DFT results

We ran r2SCAN+D3(BJ)-ATM on Au7Al5 (C2/m) and found that its density of states N(E) averaged over approximately E_F ± 0.4 eV is 0.252 states/eV per atom.